Computed values

CaNi [R-3m], (0001) surface / r²SCAN+rVV10 / WF: 2.98 eV
BaPd3Au2 [P6/mmm], (10-10) surface / r2SCAN / WF: 2.70 eV
MnFeGa [Pnma], (001) surface / r2SCAN / WF: 4.17 eV
orthorhombic MgZr8 [Cmcm], (130) facet / PBEsol / WF: 3.28 eV
Ta4Cu3 [P6/mmm], (11-21) surface / r2SCAN / WF: 4.24 eV
orthorhombic Ge4Zr5 [Pnma], (010) facet / r2SCAN / WF: 4.82 eV
tetragonal AcGe2 [I4_1/amd], (105) facet / r2SCAN / WF: 3.47 eV
orthorhombic dithorium trisulfide [Pnma], (301) facet / r2SCAN / WF: 3.40 eV
C40 niobium disilicide, (10-12) facet / r2SCAN / WF: 4.82 eV; vs measured: NbSi2 (P6222): work function 4.34 eV
rhombohedral Ge64Pd [R-3m], (01-12) facet / r2SCAN / WF: 4.71 eV
NiAs-type cobalt monoarsenide, (10-12) facet / r2SCAN / WF: 5.14 eV
orthorhombic AsHf3N [Cmcm], (131) facet / r2SCAN / WF: 3.59 eV
Rb3Au7 [Cmmm], (010) surface / r2SCAN / WF: 3.42 eV
tetragonal Ni2SmSn2 [P4/nmm], (201) facet, spin polarisation off / r2SCAN / WF: 3.91 eV
Ho5Os2Te2 [Cmcm], (010) surface / r2SCAN / WF: 4.61 eV
trigonal HfTa2Te6 [P-31m], (0001) facet / r²SCAN+rVV10 / WF: 4.61 eV
CaZnGa3 [I4mm], (110) surface / r2SCAN / WF: 3.80 eV
PrMg2Ni7Al2 [R-3m], (10-14) surface, no spin / r2SCAN / WF: 3.90 eV
tetragonal protactinium dicarbide [I4/mmm], (110) facet / r2SCAN / WF: 2.27 eV
Ti2Zn2In [Cmmm], (150) surface / r2SCAN / WF: 4.39 eV
cubic NbV [Pm-3m], (210) facet / r2SCAN / WF: 3.87 eV
cubic GeMgRh2 [Fm-3m], (221) facet / r2SCAN / WF: 4.03 eV
tetragonal Ge2Ir2La [P4/nmm], (103) facet / r²SCAN+rVV10 / WF: 4.16 eV
monoclinic Al4Fe3Re2 [C2/m], (100) facet / r2SCAN / WF: 4.27 eV
orthorhombic C2GaV5 [Immm], (121) facet / r2SCAN / WF: 4.20 eV
orthorhombic Au3Ca2 [Immm], (112) facet / r2SCAN / WF: 3.24 eV
NiRhAs [Pnma], (101) surface, no spin / r2SCAN / WF: 4.90 eV
hexagonal GaN2Ti4 [P6_3/mmc], (10-10) facet / r2SCAN / WF: 3.76 eV
hexagonal AlMgPd [P6_3/mmc], (10-13) facet / r2SCAN / WF: 3.95 eV
orthorhombic Au3KSn3 [Pmmn], (121) facet / r2SCAN / WF: 3.89 eV
orthorhombic Bi2Ca3O [Cmcm], (110) facet / r2SCAN / WF: 3.89 eV
tetragonal Pd5Se2Sn [I4/mmm], (001) facet / r2SCAN / WF: 5.03 eV